Simulation summary

YMn3B2 (space group P6/mmm) was studied in PBE, where its formation energy equals -0.30 eV/atom.
SrCuScSe3 (space group Cmcm) was studied in r2SCAN+rVV10, where its formation energy equals -1.71 eV/atom.
MoSI (space group P-1) was studied in r2SCAN, where its volume equals 25.0 Å³/atom.
Within r2SCAN, MnClF (space group Pmn2_1) is found to have a largest atomic moment of 4.21 μB, a magnetisation of 0.00 T and a lead of parallel spins over the best other order of -31 meV per magnetic atom.